Simulation summary

[HSE06] O_i in a-In-Ga-O (In:Ga = 3:1), site relaxing to a peroxide at q = 0, first O: d(O–In) = 2.11, 2.13 Å, second O: d(O–In) = 2.12 Å, d(O–Ga) = 2.14 Å (remark: a learned potential made the glass; not checked against measurements, and a related check on crystals missed; one site in one model; includes a lasting rearrangement of the glass): (0/2−) charge transition level above the VBM = 1.61 eV
[r2SCAN] hexagonal La₂O₃ (space group P3̄m1), complex formed by nitrogen at the oxygen position and an oxygen-site vacancy (N_O–V_O), lowest-energy configuration for each charge state (remark: its two charges lie on unlike sites or axes; not checked against measurements): (+/0) charge transition level above the VBM = 3.12 eV, rate of change with pressure of E_T − E_V for the (+1/0) level = 11 meV/GPa, d(E_C − E_T)/dp, +1/0 level = -9 meV/GPa
[HSE06] carbon atom replacing indium in a free-standing InSe monolayer (remark: such values missed their lab check): (+/0) charge transition level above the VBM = 1.23 eV, donor ionization energy (+/0) = 1.04 eV, absolute (+1/0) transition level (vacuum level = 0) = -5.21 eV, acceptor ionization energy (0/−) = 1.98 eV, (0/−) charge transition level below the CBM = 0.28 eV, absolute (0/-1) transition level (vacuum level = 0) = -4.45 eV
[DD-RSH-CAM] alpha-Al₂O₃ (space group R3̄c), lead at the aluminum position (Pb_Al) (remark: spin-orbit coupling matters here, and is left out; a charge may not be stable; the host's gap may be too wide; this method missed its lab check): (+/0) charge transition level above the VBM = 5.53 eV, donor ionization energy (+/0) = 4.45 eV, acceptor ionization energy (0/−) = 5.62 eV, (0/−) charge transition level below the CBM = 4.36 eV
[dielectric-dependent range-separated hybrid r2SCAN] Sn_Se point defect in suspended monolayer 2H-MoSe₂ (remark: the defect holds the carrier little better than the perfect sheet does; a charge is only barely stable; such values missed their lab check): (−/2−) charge transition level above the VBM = 2.41 eV, (−/2−) charge transition level below the CBM = 0.03 eV, absolute (-1/-2) transition level (vacuum level = 0) = -3.58 eV
[DD-r2SCAN] 4H-SiC (space group P6₃mc), silicon on the carbon site (Si_C), lowest-energy configuration for each charge state (remark: not checked against measurements): (+/0) charge transition level above the VBM = 0.52 eV, rate of change with pressure of E_T − E_V for the (+1/0) level = 6 meV/GPa, d(E_C − E_T)/dp, +1/0 level = -3 meV/GPa
[DD-RSH-CAM] alpha-GeSe (space group Pnma), Zn on Ge's site (remark: a charge may not be stable): (0/2−) charge transition level above the VBM = 1.18 eV, (0/2−) charge transition level below the CBM = 0.11 eV
[r2SCAN+rVV10] Re_W–H_ad complex in free-standing monolayer 2H-WSe₂ (remark: the same atoms are lower as another defect; such values missed their lab check): acceptor ionization energy (0/−) = 1.98 eV, (0/−) charge transition level below the CBM = -0.28 eV, absolute (0/-1) transition level (vacuum level = 0) = -3.37 eV
[r2SCAN+rVV10] substitutional Cd on the Sn site in freestanding 1T-SnSe₂ monolayer (remark: such values missed their lab check): (2+/+) charge transition level above the VBM = 0.18 eV, (2+/+) charge transition level below the CBM = 0.93 eV, absolute (+2/+1) transition level (vacuum level = 0) = -6.16 eV, (+/0) charge transition level above the VBM = 0.32 eV, donor ionization energy (+/0) = 0.79 eV, absolute (+1/0) transition level (vacuum level = 0) = -6.02 eV
[HSE06] InGaZnO₄ (space group P2/m), complex formed by nitrogen at the oxygen position and an indium-site vacancy (N_O–V_In), ordered-cation model, ground-state structure for each q (remark: depends on the cell's size; one charge is only metastable; not checked against measurements): (2+/+) charge transition level above the VBM = 2.35 eV, rate of change with pressure of E_T − E_V for the (+2/+1) level = -52 meV/GPa, d(E_C − E_T)/dp, +2/+1 level = 75 meV/GPa
[r2SCAN] ordered Hf₀.₅Zr₀.₅O₂ (space group Pc), complex formed by carbon at the oxygen position and hydrogen in an interstitial position (C_O–Hᵢ), atomically ordered alloy, global-minimum geometry for each charge state q (remark: its two charges lie on unlike sites or axes; not checked against measurements): (−/3−) charge transition level above the VBM = 4.00 eV, rate of change with pressure of E_T − E_V for the (-1/-3) level = 14 meV/GPa, d(E_C − E_T)/dp, -1/-3 level = -1 meV/GPa
[DD-RSH-CAM] bixbyite In2O3 (space group Ia-3), interstitial Cl (remark: a lower state may be missing; the host's gap may be too wide; this method missed its lab check): (3+/+) charge transition level above the VBM = 1.38 eV, (3+/+) charge transition level below the CBM = 2.30 eV, (+/−) charge transition level above the VBM = 2.51 eV, (+/−) charge transition level below the CBM = 1.17 eV